* amorphous InGaZnO_x (In/Ga/Zn molar ratio 2/1/3), Ga atom (bonded to 4 O at 1.82 to 1.84 Å), pristine, quenched model 5: r2SCAN with semicore states (remark: such values missed their lab check; a learned potential made the glass; the sign means little, as η is near 1) quadrupole coupling C_Q of ⁷¹Ga 14.0 MHz
* amorphous gallium-zinc oxide (2:1 Ga:Zn), Ga atom (bonded to 4 O at 1.83 to 1.89 Å) (the 3rd highest in coupling of 3 such), pristine, quenched model 7: r2SCAN with semicore states (remark: such values missed their lab check; a learned potential made the glass) quadrupole coupling C_Q of ⁷¹Ga -10.6 MHz